We ran r2SCAN-D4//ωB97X-D3(BJ) on the ion-pair process e⁻ + Cr(C₆H₆)(CO)₃ → [Cr(CO)₃]⁻ + [C₆H₆]⁺ + e⁻ (gas phase) (remark: not checked against measurements; the double hybrid and the other functionals disagree; a ground state's spin is unsure) and found that its thermochemical threshold E_th(0 K) is 10.53 eV.
We ran CCSD(T)//ωB97X-D3(BJ) on the gas-phase dissociative electron attachment e⁻ + B(CH2Ph)Cl2 → BCl2 + CH2Ph⁻ (remark: not checked against measurements) and found that its thermochemical threshold E_th(0 K) is 3.07 eV.
We ran B2GP-PLYP-D3(BJ)//ωB97X-D3(BJ) on the gas-phase ion-pair formation e⁻ + Zr(SiH3)(NMe2)3 → Zr(SiH3)(NMe2)2⁻ + NMe2⁺ (rearranged) + e⁻ (remark: not checked against measurements) and found that its thermochemical threshold E_th(0 K) is 9.43 eV.
We ran CCSD(T)//ωB97X-D3(BJ) on the gas-phase ion-pair formation e⁻ + NiCl2(SMe2) → NiCl(SMe2)⁺ + Cl⁻ + e⁻ (remark: not checked against measurements) and found that its thermochemical threshold E_th(0 K) is 7.51 eV.
When the gas-phase dissociative electron attachment e⁻ + S(NHMe)(NEtMe) → S(NHMe)⁻ + NEtMe is calculated with r2SCAN-D4//ωB97X-D3(BJ) (remark: not checked against measurements), the thermochemical threshold E_th(0 K) is 0.85 eV.
We ran ωB97M-V//ωB97X-D3(BJ) on the gas-phase dissociative ionization e⁻ + Co(NMe2)2 → Co(NMe2) + NMe2⁺ (rearranged) + 2 e⁻ (remark: not checked against measurements; a ground state's spin is unsure; spin-contaminated) and found that its thermochemical threshold E_th(0 K) is 8.61 eV.
When the gas-phase dissociative ionization e⁻ + Y(NH2)(NMe2)2 → Y(NMe2)2⁺ + NH2 + 2 e⁻ is calculated with r2SCAN-D4//ωB97X-D3(BJ) (remark: not checked against measurements), the thermochemical threshold E_th(0 K) is 9.06 eV.
When the gas-phase ion-pair formation e⁻ + CuCl(PF3) → CuCl⁻ + PF3⁺ + e⁻ is calculated with CCSD(T)//ωB97X-D3(BJ) (remark: not checked against measurements), the thermochemical threshold E_th(0 K) is 11.75 eV.
When dissociative electron attachment to gas-phase SnCl₄(OH₂) yielding Cl⁻ and SnCl₃(OH₂) is calculated with CCSD(T)//ωB97X-D3(BJ) (remark: not checked against measurements), the thermochemical threshold E_th(0 K) is -0.02 eV.
We ran CCSD(T)//ωB97X-D3(BJ) on the gas-phase ion-pair formation e⁻ + Mg(EtCp)(NH2) → Mg(EtCp)⁺ + NH2⁻ + e⁻ (remark: not checked against measurements) and found that its thermochemical threshold E_th(0 K) is 9.30 eV.
When the gas-phase reaction e + Sb(NCO)₃ → NCO⁺ + Sb(NCO)₂ + 2e is calculated with r2SCAN-D4//ωB97X-D3(BJ) (remark: not checked against measurements), the thermochemical threshold E_th(0 K) is 15.01 eV.
When the gas-phase dissociative ionization e⁻ + PdCp2 → PdCp + Cp⁺ + 2 e⁻ is calculated with PBE0-D3(BJ)//ωB97X-D3(BJ) (remark: not checked against measurements; a ground state's spin is unsure; a structure keeps a stray imaginary mode), the thermochemical threshold E_th(0 K) is 10.73 eV.
When electron-impact ion-pair formation from gas-phase Ge(CH(CH3)2)Cl₃, e⁻ + Ge(CH(CH3)2)Cl₃ → GeCl₃⁻ + (CH3)2CH⁺ + e⁻ is calculated with CCSD(T)//ωB97X-D3(BJ) (remark: not checked against measurements), the thermochemical threshold E_th(0 K) is 6.86 eV.
We ran CCSD(T)//ωB97X-D3(BJ) on the gas-phase ion-pair formation e⁻ + GeCl3(OEt) → GeCl2(OEt)⁺ + Cl⁻ + e⁻ (remark: not checked against measurements) and found that its thermochemical threshold E_th(0 K) is 8.27 eV.
When the gas-phase electron-impact dissociative ionization e + Cr(CO)₅(PF₃) → Cr(CO)₄(PF₃)⁺ + CO + 2e is calculated with r2SCAN-D4//ωB97X-D3(BJ) (remark: not checked against measurements; the double hybrid and the other functionals disagree; a ground state's spin is unsure), the thermochemical threshold E_th(0 K) is 10.31 eV.
When the gas-phase dissociative ionization e⁻ + ScCp2H → ScCpH + Cp⁺ + 2 e⁻ is calculated with ωB97M-V//ωB97X-D3(BJ) (remark: not checked against measurements), the thermochemical threshold E_th(0 K) is 12.67 eV.
When the gas-phase dissociative ionization e⁻ + MnEt(CO)5 → MnEt(CO)4 + CO⁺ + 2 e⁻ is calculated with r2SCAN-D4//ωB97X-D3(BJ) (remark: not checked against measurements), the thermochemical threshold E_th(0 K) is 14.96 eV.
When the gas-phase ion-pair formation e⁻ + PtF(acac) → PtF⁻ + acac⁺ (rearranged) + e⁻ (acac: acetylacetonato) is calculated with r2SCAN-D4//ωB97X-D3(BJ) (remark: not checked against measurements), the thermochemical threshold E_th(0 K) is 10.07 eV.
We ran B2GP-PLYP-D3(BJ)//ωB97X-D3(BJ) on the gas-phase dissociative ionization e⁻ + Cu(nacnac)(PF3) → Cu(nacnac)⁺ + PF3 + 2 e⁻ (nacnac: N,N'-dimethyl-2,4-pentanediiminato) (remark: not checked against measurements; spin-contaminated) and found that its thermochemical threshold E_th(0 K) is 8.31 eV.
We ran CCSD(T)//ωB97X-D3(BJ) on the gas-phase dissociative ionization e⁻ + Nb(NtBu)Br → Nb(NtBu) + Br⁺ + 2 e⁻ (remark: not checked against measurements; some of this molecule's thresholds have a large triples correction) and found that its thermochemical threshold E_th(0 K) is 15.80 eV.
When the gas-phase dissociative electron attachment e⁻ + AlMe2(Me-amd) → AlMe2 + Me-amd⁻ (Me-amd: N,N'-dimethylacetamidinato) is calculated with CCSD(T)//ωB97X-D3(BJ) (remark: not checked against measurements), the thermochemical threshold E_th(0 K) is 3.45 eV.
We ran CCSD(T)//ωB97X-D3(BJ) on the gas-phase dissociative ionization e⁻ + GaBr3(OMe2) → GaBr3⁺ + Me2O + 2 e⁻ (remark: not checked against measurements) and found that its thermochemical threshold E_th(0 K) is 11.51 eV.
When the gas-phase dissociative ionization e⁻ + BH(tBu)2 → B(tBu)2⁺ + H + 2 e⁻ is calculated with ωB97M-V//ωB97X-D3(BJ) (remark: not checked against measurements), the thermochemical threshold E_th(0 K) is 9.81 eV.
When the gas-phase ion-pair formation e⁻ + MnCp(CO)(N2) → Mn(CO)(N2)⁺ + Cp⁻ + e⁻ is calculated with PBE0-D3(BJ)//ωB97X-D3(BJ) (remark: not checked against measurements; a ground state's spin is unsure), the thermochemical threshold E_th(0 K) is 7.91 eV.